{"formula": "CoPdNi2Si8", "sg": "Cm", "case": "-0.8% biaxial strain in the (001) plane", "xc": "r2SCAN", "density of states within about 0.4 eV of the Fermi energy [states/eV per atom]": 0.188, "total energy per atom referenced to zero strain [meV/atom]": 1.229, "mean in-plane stress (negative in compression) [GPa]": -1.725}
{"formula": "intermetallic La₂Ag₃Au₃Al₄", "sg": "Amm2, #38", "case": "lattice fixed to that of La₂Ag₃Cu₃Al₄", "xc": "PBEsol", "density of states within about 0.4 eV of the Fermi energy [states/eV per atom]": 0.426}